Calculated properties

Compound  Symmetry  Case  Functional  Volume per atom [Å³ per atom]
tetragonal BiAsOS2  P4/nmm, no. 129  -  LDA  18.5
rhombohedral Ag3Rb2CsAs2  R-3m, no. 166  under biaxial strain of -1.5% in the (0001) plane  HSE06  31.2